BaCu₂S₂ in I4/mmm was studied in DFT-r2SCAN, where its calculated smallest direct gap equals 0.748 eV. Measurements on BaCu2S2 (α, Pnma) find a band gap of 2.3 eV.
half-Heusler lithium zinc phosphide (-1.5% uniaxial strain along [001], other dimensions held) was studied in GW (G0W0 from PBEsol), where its calculated smallest direct gap equals 2.421 eV.
Within GW (G0W0 from PBE), rock-salt lead(II) selenide (-2% uniaxial strain along [001]) is found to have a calculated smallest direct gap of 0.523 eV. Experiment gives unstrained PbSe (rocksalt, Fm-3m) a smallest direct gap of 0.29 eV (300 K, direct).
ordered Sc₀.₅In₀.₅N in P4/mmm (-3% biaxial strain in the (001) plane) was studied in DFT-r2SCAN, where its calculated smallest direct gap equals 1.437 eV.